r2SCAN+rVV10 gives cubic RuSn3BeF4 (P-43m) a formation enthalpy of -1.86 eV per atom. r2SCAN gives BaAu2GeS4 (I222) a formation enthalpy of -0.87 eV per atom. r2SCAN+rVV10 predicts that triclinic Nb4InTl3O8F8 (P1) has a formation enthalpy of -2.72 eV per atom. r2SCANh predicts that rhombohedral GaSiCN (R3m) has a formation enthalpy of -0.54 eV per atom. r2SCAN predicts that monoclinic ScTiO5B (Cc) has a formation enthalpy of -3.26 eV per atom. r2SCAN+rVV10 predicts that tetragonal AuRbH3 (I4/mmm) has a formation enthalpy of -0.24 eV per atom. r2SCAN predicts that cubic ZrOS (P2_13) has a formation enthalpy of -2.80 eV per atom. r2SCANh predicts that rhombohedral Sn3GeS4 (R3) has a formation enthalpy of -0.41 eV per atom. r2SCAN predicts that tetragonal CuSi2BS6 (I-42d) has a formation enthalpy of -0.60 eV per atom. HSE06 gives cubic In4Li4Na12GeTe12 (I23) a formation enthalpy of -0.84 eV per atom. r2SCAN predicts that cubic Be4Co3Fe (Im-3m) has a formation enthalpy of -0.14 eV per atom. r2SCAN predicts that triclinic Pt16Pd4As5Se11 (P1) has a formation enthalpy of -0.36 eV per atom. HSE06 predicts that monoclinic WHg2O4 (Pc) has a formation enthalpy of -1.32 eV per atom. Experimentally, WHg2O4 (phase not stated) has a formation enthalpy of -958 kJ/mol, or -1.42 eV/atom (298 K). r2SCAN gives PdU2S4 (Fdd2) a formation enthalpy of -1.59 eV per atom. r2SCAN+U predicts that monazite CrLaO4 has a formation enthalpy of -2.79 eV per atom. r2SCAN predicts that tetragonal W2Ta (P4/mmm) has a formation enthalpy of -0.10 eV per atom.